Calculated properties

Formula, System, Functional, Remark, Result
BCl3 adsorbed on fluorinated monoclinic ZrO2(001) with 7.5 bridging F per nm², "non-dissociative adsorption, θ = 0.93 nm⁻²", r2SCAN+rVV10, "partly dissociated, with a bond stretched by over 18%", "substrate deformation energy E_def,sub 0.91 eV; adsorbate strain energy (distortion/interaction analysis) 2.12 eV; interaction energy between the distorted adsorbate and distorted surface -4.39 eV; E_c^nl contribution to E_ads -0.40 eV; zero-point energy change upon adsorption (ΔZPE) 0.03 eV; highest harmonic ν̃ of the adsorbate 962 1/cm"
"EtOH adsorbed on fluorinated α-Al2O3(0001), with 5.1 terminal F and 5.1 bridging F per nm²", "coverage 0.73 per nm², intact", r2SCAN+rVV10, a bond of the surface opens, "substrate deformation energy E_def,sub 1.09 eV; adsorbate strain energy (distortion/interaction analysis) 0.10 eV; interaction energy between the distorted adsorbate and distorted surface -2.91 eV; E_c^nl contribution to E_ads -0.23 eV"
InMe3 adsorbed on α-cristobalite SiO2(101) with 4.9 OCH3 per nm², "non-dissociative adsorption, θ = 0.61 nm⁻²", r2SCAN+rVV10, "at best metastable, as a reacted form is lower in r2SCAN+rVV10", "substrate deformation energy E_def,sub 0.21 eV; adsorbate strain energy (distortion/interaction analysis) 0.06 eV; interaction energy between the distorted adsorbate and distorted surface -1.05 eV; E_c^nl contribution to E_ads -0.42 eV"